TaW₂Mo₂ [Fmm2], +1.5% shear strain between [001] and [100] by EAM (force field) -> strain energy 1.372 meV per atom, stress in shear 1.818 GPa
Cd₂Hg₂S₃Se [P3m1], -1% biaxial strain in the (10-10) plane by PBE -> strain energy 1.126 meV per atom, ⟨σ∥⟩ (tension positive) -0.675 GPa
Zn5S2Se2Te [R3m], -0.8% biaxial strain in the (0001) plane by PBEsol -> strain energy 1.324 meV per atom, ⟨σ∥⟩ (tension positive) -1.077 GPa
InGaAlP₃ [P3m1], +4.5% shear strain between [0001] and [11-20] by r²SCAN -> strain energy 5.598 meV per atom, stress in shear 1.797 GPa
Ga₂InP₂As [Imm2], -1.6% uniaxial strain along [100] by PBEsol -> strain energy 2.029 meV per atom, uniaxial tensile stress (negative in compression) -1.820 GPa
Ba₂CaWS₆ [I4/m], +2% biaxial strain in the (100) plane by vdW-DF2 -> strain energy 5.555 meV per atom, ⟨σ∥⟩ (tension positive) 1.619 GPa
MgAl₂O₄ (magnesium aluminium oxide) [Imma], +2.4% biaxial strain in the (010) plane by PBE -> strain energy 13.80 meV per atom, ⟨σ∥⟩ (tension positive) 9.324 GPa
SrBaZr2O6 [P4/mmm], +2.25% shear strain between [001] and [100] by PBEsol -> strain energy 1.774 meV per atom, stress in shear 1.746 GPa
Nb₃ZrO₈ [Cmmm], +3.6% biaxial strain in the (010) plane by r²SCAN (remark: doubtful) -> strain energy 43.17 meV per atom
Mn₆InGaC₂ [P4/mmm], -3% biaxial strain in the (001) plane by MACE-MPA-0 (machine-learned potential) -> strain energy 23.29 meV per atom, ⟨σ∥⟩ (tension positive) -10.74 GPa
Pd [Fm-3m], -1% biaxial strain in the (001) plane by MEAM (force field) -> strain energy 1.431 meV per atom, ⟨σ∥⟩ (tension positive) -1.603 GPa
ZnCd₃Te₄ [P-43m], -2.4% uniaxial strain along [110] by PBE -> strain energy 2.486 meV per atom, uniaxial tensile stress (negative in compression) -1.068 GPa
NbWMo3 [Fmm2], +2% biaxial strain in the (001) plane by MACE-MPA-0 (machine-learned potential) -> strain energy 16.18 meV per atom, ⟨σ∥⟩ (tension positive) 7.649 GPa
Ge15Si [Pm], -3% uniaxial strain along [010] by MACE-MPA-0 (machine-learned potential) -> strain energy 7.930 meV per atom, uniaxial tensile stress (negative in compression) -3.671 GPa
Hf5Nb3C8 [P4/mmm], -1.5% biaxial strain in the (100) plane by PET-MAD-S 1.6 (machine-learned potential) -> strain energy 8.900 meV per atom, ⟨σ∥⟩ (tension positive) -8.124 GPa
NiAu [C2/m], -1% biaxial strain in the (100) plane by PBEsol (remark: doubtful) -> strain energy 2.592 meV per atom